Os-Fe-Ga-Sn compound Os2Fe4GaSn [Amm2], +2.4% (010) biaxial strain, out-of-plane dimension fixed
functional: PBEsol
mean nearest-neighbour (NN) spacing: 2.552 Å
minimum first-shell distance around Os: 2.590 Å
d_max from Os to its first coordination shell: 2.887 Å

CaPS3 [R-3], [1-100] axis strained by +4.5%, remaining dimensions unchanged
functional: HSE06+D3
mean nearest-neighbour (NN) spacing: 2.191 Å
minimum first-shell distance around Ca: 2.850 Å
d_max from Ca to its first coordination shell: 2.958 Å

Ir-Ni-Sn compound Ir2NiSn [P4/mmm], using the Co2NiSn cell parameters
functional: PBEsol
mean nearest-neighbour (NN) spacing: 2.590 Å
average of the 12 shortest interatomic distances from the Ir site: 2.598 Å

Mn-Fe-Pt-Pd compound MnFe4Pt3Pd4 [Pmmm], +3% shear deformation between [100] and [010]
functional: PBEsol
remark: not the ground state
mean nearest-neighbour (NN) spacing: 2.629 Å
minimum first-shell distance around Pd: 2.611 Å
d_max from Pd to its first coordination shell: 2.768 Å

Ta-Co compound Ta2Co [I4/mcm], [001] axis strained by +1.6%, remaining dimensions unchanged
functional: r2SCAN
mean nearest-neighbour (NN) spacing: 2.579 Å
minimum first-shell distance around Ta: 2.606 Å
d_max from Ta to its first coordination shell: 3.225 Å

ZrHfSi2C4 [P3m1], +4.5% (0001) biaxial strain, out-of-plane dimension fixed
functional: r2SCAN
mean nearest-neighbour (NN) spacing: 2.017 Å
minimum first-shell distance around Zr: 2.158 Å
d_max from Zr to its first coordination shell: 2.255 Å

Sc-Fe-Pd compound Sc4FePd [P4/mmm], using the Sc4FeCo cell parameters
functional: PBEsol
mean nearest-neighbour (NN) spacing: 2.693 Å
average of the 8 shortest interatomic distances from the Pd site: 2.762 Å

yttrium hafnium zirconium oxide Y4HfZr3O14 [R-3m], using the Y4HfTi3O14 cell parameters
functional: r2SCAN
mean nearest-neighbour (NN) spacing: 2.079 Å
average of the 6 shortest interatomic distances from the Zr site: 2.040 Å